Formula; Space group; System; Method; Ionization potential (IP) [eV]; experiment
ordered Cd0.5Hg0.5Se; #156; (11-20)-oriented surface, 8.8 Å thick layer; DFT-PBE; 5.66; -
LiZnPS4; #82; (100)-oriented surface, 5.7 Å thick layer; DFT-PBE; 6.10; -
Sn2SiGe; Imm2; (110) surface, 12.4 Å film, hydrogen-capped; DFT-PBE; 4.65; -
rock-salt MgO; -; (001)-oriented surface, 8.4 Å thick layer; DFT (r2SCAN); 5.48; MgO (Fm-3m): ionisation energy 6.7 eV (MIES)
zinc-blende AlSb; -; (110)-oriented surface, 4.4 Å thick layer; HSE06@PBE; 5.51; ionisation energy 5.22 eV (single crystal, (110) face, 2e+17 carriers per cm³, 300 K, p-type, photoemission threshold)
ZnCd2Se2Te; P3m1; (11-20) surface, 6.6 Å film; HSE06@PBE; 6.04; -
ordered Ga0.4Al0.6As0.4Sb0.6; #8; (010)-oriented surface, 6.4 Å thick layer; DFT-PBE; 4.96; -
ordered GeSe0.5S0.5; -; atomically thin sheet; LDA+SOC; 4.90; -